HSE run on LiMgPtAs (F-43m) (remark: without LO-TO splitting) finished: top optical phonon = 338 cm-1
HSE run on K2ZnPbO4 (P2/m) (remark: without LO-TO splitting) finished: top optical phonon = 533 cm-1
HSE06+D3(BJ) run on H3BOF4 (P-1), P = 6 GPa (remark: without LO-TO splitting) finished: top optical phonon = 3348 cm-1
SevenNet-l3i5 (machine-learned potential) run on HfCuSn (P4/nmm) (remark: doubtful: it relaxed to a cell whose proportions differ from the given one's by over 8%; without LO-TO splitting) finished: top optical phonon = 192 cm-1
rVV10 run on KH4WNS4 (I-4) (remark: without LO-TO splitting) finished: top optical phonon = 3097 cm-1
r²SCAN run on Ga4BAs5 (R3m) (remark: without LO-TO splitting) finished: top optical phonon = 637 cm-1
rVV10 run on ordered HfS0.25Se1.75 (P3m1) (remark: without LO-TO splitting) finished: top optical phonon = 289 cm-1
HSE run on VTa2B2 (P4/mbm) (remark: without LO-TO splitting) finished: top optical phonon = 700 cm-1